Computed values

## rhombohedral gold(III) fluoride in R-3c, rhombohedral
r2SCAN results
pressure derivative of the band gap: 590 meV/GPa
inverse volume compressibility: 9.1 GPa

## monoclinic Ba2Te3O10 in C2/m, monoclinic
r2SCAN results
pressure derivative of the band gap: -172 meV/GPa